Simulation summary

Crystal & System & Functional & Remark & Result \\
\hline
Ru(10-15) with adsorbed CH3C(CH)CHC(CH2)CH2 & - & rev-vdW-DF2 & this method missed its lab check & formation energy relative to CH4(g) and H2(g) 4.47 eV \\
fluorine substituting for oxygen in amorphous InGaZnO4 with a low density of 5.24 g/cm³ & at an O site originally bonded to Ga at 1.86 Å, Ga at 1.88 Å, Zn at 2.04 Å, Fermi level at the conduction band minimum, against ½F2 and ½O2 & DD-PBE0 & a learned potential made the glass; not checked against measurements; one site in one model & energy required to form the defect in charge state +1 -0.28 eV; energy required to form the defect in charge state -1 0.06 eV \\
NH2NH adsorbed on Rh(111) precovered with 4.0 Cl per nm² & 1.01 nm² cell & optB88-vdW//rev-vdW-DF2 & the same calculation in rev-vdW-DF2 missed its lab check on clean surfaces & formation energy relative to NH3(g) and H2(g) 0.60 eV; adsorption energy penalty vs. the clean surface (positive = weaker binding) 0.12 eV \\
CH3CH2CH2CH adsorbed on the Al/Rh-terminated RhAl(110) surface & - & optB88-vdW//rev-vdW-DF2 & the same calculation in rev-vdW-DF2 missed its lab check & formation energy relative to CH4(g) and H2(g) 2.97 eV \\
interstitial molecular N2 in amorphous In-Ga-Zn-O with In:Ga:Zn of 2:2:1 & at a site beside a void where it rests at charge 0 as an N2 molecule, with N bonded to Zn at 2.25 Å, and N bonded to no metal, Fermi level at the conduction band minimum, against N2 gas & HSE06 & a learned potential made the glass; not checked against measurements; without dispersion; one site in one model; includes a lasting rearrangement of the glass & energy required to form the defect in charge state 0 1.12 eV \\
Ru(chd) adsorbed on Al-terminated RuAl(100) precovered with 9.3 Al per nm² & 1.07 nm² cell, chd: 1,3-cyclohexadiene & optB88-vdW//rev-vdW-DF2 & the same calculation in rev-vdW-DF2 missed its lab check on clean surfaces & E_f [reference phases: Ru(s), CH4(g), H2(g)] 4.01 eV; adsorption energy penalty vs. the clean surface (positive = weaker binding) -1.31 eV \\
Al(CH3)2 adsorbed on Mo(110) & - & RPBE//rev-vdW-DF2 & the same calculation in rev-vdW-DF2 missed its lab check; some starts fell apart, so it may be short-lived & E_f [reference phases: Al(s), CH4(g), H2(g)] 0.57 eV \\
N on O's site in amorphous In-Ga-Zn oxide (In:Ga:Zn = 2:3:1) & at an O site originally bonded to Ga at 1.87 Å, Ga at 2.04 Å, In at 2.26 Å, In at 2.41 Å, Fermi level at the conduction band minimum, against ½N2 and ½O2 & HISS & a learned potential made the glass; not checked against measurements, and a related check on crystals missed; one site in one model; may include the glass's own relaxation & energy required to form the defect in charge state +1 6.66 eV; energy required to form the defect in charge state -1 3.22 eV \\
N-for-O substitution in amorphous In-Ga oxide with 2 In to every 1 Ga & at an O site originally bonded to Ga at 1.81 Å, In at 2.14 Å, In at 2.28 Å, Fermi level at the conduction band minimum, against ½N2 and ½O2 & HSE06 & a learned potential made the glass; not checked against measurements, and a related check on crystals missed; a single hole may be bound too weakly; one site in one model & energy required to form the defect in charge state 0 4.40 eV \\
Ni(CH2CHCH2)Cp adsorbed on Al/Ni-terminated NiAl(110) & - & optB88-vdW//rev-vdW-DF2 & the same calculation in rev-vdW-DF2 missed its lab check & formation energy (against Ni(CH2CHCH2)Cp(g)) -0.69 eV; E_f [reference phases: Ni(s), CH4(g), H2(g)] 9.11 eV \\
atomic O adsorbed on Si-terminated hexagonal MoSi2(10-11) & - & optB88-vdW//rev-vdW-DF2 & the same calculation in rev-vdW-DF2 missed its lab check & formation energy relative to H2O(g) and H2(g) -1.11 eV \\
Ir(111) with adsorbed NCCN & - & RPBE//rev-vdW-DF2 & the same calculation in rev-vdW-DF2 missed its lab check & formation energy referenced to gas-phase NH3, CH4 and H2 6.18 eV \\
Mo(CO)2 adsorbed on Si-terminated Mo3Si(110) & - & r2SCAN+rVV10//rev-vdW-DF2 & the same calculation in rev-vdW-DF2 missed its lab check & formation energy relative to Mo(s), CH4(g), H2O(g) and H2(g) 3.65 eV \\
cyclo[C(CH2CH3)(SiCl2)CHCHCHCH]/CsCl-type RuSi(110) (Ru/Si termination) & - & RPBE//rev-vdW-DF2 & the same calculation in rev-vdW-DF2 missed its lab check & ΔEf [CH4(g)/SiH4(g)/HCl(g)/H2(g) reference] 6.79 eV \\
Cu(111) with adsorbed SiHCl2 & - & r2SCAN+rVV10//rev-vdW-DF2 & the same calculation in rev-vdW-DF2 missed its lab check & formation energy referenced to gas-phase HCl, SiH4 and H2 -2.58 eV \\
CHCHC on Ni-terminated delta-Ni2Si(100) (axes b < a < c) & - & optB88-vdW//rev-vdW-DF2 & the same calculation in rev-vdW-DF2 missed its lab check & formation energy relative to CH4(g) and H2(g) 3.76 eV \\
SiFI2 adsorbed on Si-terminated NbSi2(10-12) & - & r2SCAN+rVV10//rev-vdW-DF2 & the same calculation in rev-vdW-DF2 missed its lab check; some starts fell apart, so it may be short-lived & ΔEf [HF(g)/SiH4(g)/HI(g)/H2(g) reference] -3.91 eV \\
F_O in amorphous In-Ga-Zn-O (In:Ga:Zn = 5:1:6) & at an O site originally bonded to Zn at 1.91 Å, Zn at 1.93 Å, Zn at 1.94 Å, Zn at 1.98 Å, Fermi level at the conduction band minimum, against ½F2 and ½O2 & HSE06 & a learned potential made the glass; not checked against measurements; one site in one model; in a larger cell the conduction band may take its electrons & energy required to form the defect in charge state -1 0.11 eV \\
SiH2Cl adsorbed on Si-terminated CoSi2(111) precovered with 4.0 (Cp) per nm² & 1.49 nm² cell & RPBE//rev-vdW-DF2 & the same calculation in rev-vdW-DF2 missed its lab check on clean surfaces; the surface itself rearranges & formation energy referenced to gas-phase SiH4, HCl and H2 0.36 eV \\
Sc(cyclo[CCHCHCHCH])Cp2 adsorbed on Sc/Si-terminated ScSi(010) (axes c < a < b) & - & r2SCAN+rVV10//rev-vdW-DF2 & the same calculation in rev-vdW-DF2 missed its lab check & E_f [reference phases: Sc(s), CH4(g), H2(g)] 14.27 eV \\
interstitial molecular O2 in amorphous In-Ga-Zn-O with In:Ga:Zn of 1:3:6 & at a site beside a void where it rests at charge 0 as a triplet O2 molecule, with O bonded to Zn at 2.32 Å, and O bonded to no metal, Fermi level at the conduction band minimum, against O2 gas & DD-PBE0 & a learned potential made the glass; not checked against measurements, and a related check on crystals missed; without dispersion; one site in one model & energy required to form the defect in charge state 0 1.07 eV; energy required to form the defect in charge state -1 -0.58 eV \\
Cl on O's site in amorphous In-Ga oxide (In:Ga = 1:2) & at an O site originally bonded to Ga at 1.94 Å, Ga at 1.97 Å, In at 2.19 Å, Fermi level at the conduction band minimum, against ½Cl2 and ½O2 & r2SCAN & a learned potential made the glass; not checked against measurements; one site in one model; includes a lasting rearrangement of the glass & energy required to form the defect in charge state -1 3.09 eV \\
SiI2CH3(ads) on Si-terminated WSi2(112), tetragonal phase & - & RPBE//rev-vdW-DF2 & the same calculation in rev-vdW-DF2 missed its lab check & ΔEf [CH4(g)/SiH4(g)/HI(g)/H2(g) reference] -1.53 eV \\
Ti(N(CH3)2)Cl2 adsorbed on Si-terminated C54-TiSi2(111) & - & r2SCAN+rVV10//rev-vdW-DF2 & the same calculation in rev-vdW-DF2 missed its lab check & ΔEf (vs. Ti(s), CH4(g), NH3(g), HCl(g), H2(g)) -2.70 eV \\
W(110) with adsorbed N(CH3)2 & - & rev-vdW-DF2 & this method missed its lab check & formation energy referenced to gas-phase CH4, NH3 and H2 0.48 eV \\
a-Ga2O3 with interstitial F & at a site where it rests at charge -1 as a fluoride ion, with F bonded to Ga at 1.86 Å, Ga at 2.23 Å, Fermi level at the conduction band minimum, against ½F2 & DD-PBE0 & a learned potential made the glass; not checked against measurements; one site in one model & energy required to form the defect in charge state -1 -4.01 eV \\
SiHCl2 adsorbed on Ni/Si-terminated NiSi(111) & - & optB88-vdW//rev-vdW-DF2 & the same calculation in rev-vdW-DF2 missed its lab check & formation energy referenced to gas-phase HCl, SiH4 and H2 -2.76 eV \\
Ti(C2H5)Br3* on γ-TiAl(110) with Al termination & - & RPBE//rev-vdW-DF2 & the same calculation in rev-vdW-DF2 missed its lab check & formation energy relative to Ti(s), HBr(g), CH4(g) and H2(g) -2.92 eV \\
interstitial O in a non-crystalline In-Ga-Zn mixed oxide (In:Ga:Zn = 2:1:3 by moles of metal) & at a site where it rests at charge 0 as a peroxide ion, with O bonded to In at 2.16 Å, In at 2.25 Å, In at 2.29 Å, and O bonded to Zn at 2.07 Å, Zn at 2.10 Å, Fermi level at the conduction band minimum, against ½O2 & HSE06 (relaxed in HSE06) & a learned potential made the glass; not checked against measurements, and a related check on crystals missed; one site in one model & energy required to form the defect in charge state 0 1.01 eV \\